| formula | symmetry | method | high-frequency dielectric constant ε∞ (r2SCAN) |
|---|---|---|---|
| CaIn₂S₄ | R3̄m | r²SCAN | 5.25 |